Computed values

When TaSi3CGe3 (Pmm2) is calculated with DFT (LDA), the volume is 18 Å³ per atom.

We ran DFT-r2SCAN on SrCaNCl (R3m) and found that its volume is 21 Å³ per atom.